Simulation summary

According to r2SCAN-D4/SMD//B3LYP-D4, Mo-O bond breaking by HF(aq) in MoO₃ modeled as a MoO₂(OH)-OMoO₂OH cluster (1 further explicit water, 1 mol/L etchant, metal-first pathway (the new group binds the metal first)) (remark: this method missed its lab check; no saddle was found, so a constrained structure stands in for it; includes the metal's uptake of water; the metal may hold too few waters; forms with a further bridge, which can be much lower, were left out) has a ΔG(isolated reactants → transition state 2) for cleavage of the Mo–O bond at 25 °C of 21.3 kJ/mol. At the LAK on r2SCAN geometries level, Si3Ge (P-4m2) with Bi on 1.04% of the Si sites (3.8×10²⁰ cm⁻³) (ordered alloy, periodic array of neutral dopants, site beside 2 Si and 2 Ge, at the undoped r2SCAN lattice, site symmetry mm2, no spin-orbit coupling) (remark: not checked against measurements; another form is close in energy, and other methods may prefer it) shows a doping-induced valence band edge shift (aligned at the host cores) of -0.011 eV, an unfolded spectral weight of the valence band maximum of 99 %, a VBM weight on Bi of 1.5 %, a CBM shift upon doping, with host-core alignment of -0.026 eV, a band-unfolding weight of the CBM state of 99 % and a Bi-projected weight of the conduction-band edge of 1.0 %.